Computed values

hafnium titanium sulfide (Hf2TiS6) (P-3m1, no. 164), +2% isotropic strain within the (0001) plane by rVV10 => lowest q = 0 optical phonon frequency ν_opt (minus sign if imaginary) -103.3 1/cm